{"compound": "NaAgC2", "space_group": "P4/mmm", "method": "PBEsol", "incompressibility [GPa]": 43}